{"formula": "Ta-Ni compound TaNi3", "sg": "P63/mmc", "xc": "r2SCAN", "ρ_ph(300 K) in the ab plane [μΩ·cm]": 34.02, "phonon-limited resistivity along the c axis at 300 K [μΩ·cm]": 33.18, "e-ph coupling constant": 0.390, "electron mean free path at 300 K [nm]": 6.706}
{"formula": "zirconium vanadium silicide (ZrVSi)", "sg": "P4/nmm", "xc": "r2SCAN", "ρ_ph(300 K) in the ab plane [μΩ·cm]": 14.64, "phonon-limited resistivity along the c axis at 300 K [μΩ·cm]": 33.75, "e-ph coupling constant": 0.210, "electron mean free path at 300 K [nm]": 9.549}
{"formula": "GeInN2Ta4", "sg": "P-6m2", "case": "with the lattice vectors of V4InGeN2", "xc": "PBEsol", "ρ_ph(300 K) in the ab plane [μΩ·cm]": 23.14, "phonon-limited resistivity along the c axis at 300 K [μΩ·cm]": 96.32, "e-ph coupling constant": 0.776, "electron mean free path at 300 K [nm]": 3.713}
{"formula": "ZrTaB4", "sg": "P6/mmm", "case": "1 + 1 superlattice", "xc": "PBEsol", "ρ_ph(300 K) in the ab plane [μΩ·cm]": 5.348, "phonon-limited resistivity along the c axis at 300 K [μΩ·cm]": 6.586, "e-ph coupling constant": 0.351, "electron mean free path at 300 K [nm]": 16.53}
{"formula": "Ti-Pt-Ni-Zn compound TiPtNiZn", "sg": "I-4m2", "xc": "r2SCAN", "remark": "doubtful", "ρ_ph(300 K) in the ab plane [μΩ·cm]": 43.13, "phonon-limited resistivity along the c axis at 300 K [μΩ·cm]": 59.57, "e-ph coupling constant": 0.108, "electron mean free path at 300 K [nm]": 16.15}
{"formula": "Ru-Cu-Al compound Ru2CuAl3", "sg": "P3m1", "xc": "r2SCAN", "ρ_ph(300 K) in the ab plane [μΩ·cm]": 35.75, "phonon-limited resistivity along the c axis at 300 K [μΩ·cm]": 305.6, "e-ph coupling constant": 0.552, "electron mean free path at 300 K [nm]": 4.034}
{"formula": "molybdenum nitride (Mo2N)", "sg": "P-31m", "case": "with the lattice vectors of Nb2N", "xc": "r2SCAN", "remark": "doubtful", "ρ_ph(300 K) in the ab plane [μΩ·cm]": 82.17, "phonon-limited resistivity along the c axis at 300 K [μΩ·cm]": 90.49, "e-ph coupling constant": 1.288, "electron mean free path at 300 K [nm]": 1.493}
{"formula": "Y-Au compound YAu5", "sg": "P-62m", "xc": "r2SCAN", "ρ_ph(300 K) in the ab plane [μΩ·cm]": 37.78, "phonon-limited resistivity along the c axis at 300 K [μΩ·cm]": 24.84, "e-ph coupling constant": 0.853, "electron mean free path at 300 K [nm]": 4.642}
{"formula": "Ba2AuCu", "sg": "P4/mmm", "xc": "r2SCAN", "ρ_ph(300 K) in the ab plane [μΩ·cm]": 28.25, "phonon-limited resistivity along the c axis at 300 K [μΩ·cm]": 30.41, "e-ph coupling constant": 0.638, "electron mean free path at 300 K [nm]": 4.385}
{"formula": "Mo", "case": "(111) biaxial strain, ε = +1.6%", "xc": "r2SCAN", "ρ_ph(300 K) in the ab plane [μΩ·cm]": 5.842, "phonon-limited resistivity along the c axis at 300 K [μΩ·cm]": 5.787, "e-ph coupling constant": 0.433, "electron mean free path at 300 K [nm]": 12.62, "expt.": "unstrained Mo (Im-3m): resistivity = 5 μΩ cm (bulk), resistivity = 5.4 μΩ cm (298 K); unstrained Mo (bcc, Im-3m): electron–phonon coupling constant = 0.41 (by McMillan's formula, from McMillan equation with mu* = 0.13)"}
{"formula": "hexagonal NTa2", "sg": "P-31m", "xc": "r2SCAN", "ρ_ph(300 K) in the ab plane [μΩ·cm]": 40.95, "phonon-limited resistivity along the c axis at 300 K [μΩ·cm]": 19.32, "e-ph coupling constant": 0.410, "electron mean free path at 300 K [nm]": 6.051, "expt.": "NTa2 (hexagonal, P63/mmc): resistivity = 263 μΩ cm; NTa2 (phase not stated): resistivity = 263 μΩ cm (293 K)"}
{"formula": "Mg-La-Pd compound MgLaPd2", "sg": "R-3m", "xc": "r2SCAN", "ρ_ph(300 K) in the ab plane [μΩ·cm]": 13.94, "phonon-limited resistivity along the c axis at 300 K [μΩ·cm]": 33.22, "e-ph coupling constant": 0.272, "electron mean free path at 300 K [nm]": 10.45}
{"formula": "LaScCuSi2", "sg": "I-4m2", "xc": "r2SCAN", "ρ_ph(300 K) in the ab plane [μΩ·cm]": 95.51, "phonon-limited resistivity along the c axis at 300 K [μΩ·cm]": 41.74, "e-ph coupling constant": 0.469, "electron mean free path at 300 K [nm]": 4.025}
{"formula": "Au-Sn compound Au2Sn", "sg": "I4/mcm", "xc": "PBEsol", "ρ_ph(300 K) in the ab plane [μΩ·cm]": 26.38, "phonon-limited resistivity along the c axis at 300 K [μΩ·cm]": 12.22, "e-ph coupling constant": 0.700, "electron mean free path at 300 K [nm]": 7.086}
{"formula": "Ti-W-Cu compound Ti2WCu6", "sg": "P6/mmm", "xc": "r2SCAN", "ρ_ph(300 K) in the ab plane [μΩ·cm]": 34.68, "phonon-limited resistivity along the c axis at 300 K [μΩ·cm]": 9.757, "e-ph coupling constant": 0.233, "electron mean free path at 300 K [nm]": 8.435}
{"formula": "C15 Co2Zr", "case": "uniaxial strain ∥ [001]: +1.6%", "xc": "r2SCAN", "ρ_ph(300 K) in the ab plane [μΩ·cm]": 48.13, "phonon-limited resistivity along the c axis at 300 K [μΩ·cm]": 46.61, "e-ph coupling constant": 0.574, "electron mean free path at 300 K [nm]": 1.976}